Simulation summary

A (001)-oriented surface of rock salt RbCl (13.1 Å film) was studied in vdW-DF-cx (remark: doubtful: it includes the strain energy of another functional's geometry), where its E_surf equals 0.21 J m-2.

Within rigid-ion Morse (force field), the (100) surface of MgZnO2 (C2/m) (19.3 Å film) is found to have an E_surf of 1.06 J m-2.

A (11-20)-oriented surface of ScAlN2 (P3m1, No. 156) (5.0 Å film) was studied in DFT (r2SCAN), where its average nearest-neighbor distance equals 1.889 angstrom, its distance between the top and bottom atomic planes of the slab equals 3.488 angstrom and its separation of the closest pair of atoms equals 1.807 angstrom.

Within vdW-DF-C09, a (100)-oriented surface of LaCuOSe (P4/nmm, No. 129) (8.0 Å film) is found to have an ionization potential (IP) of 3.79 eV.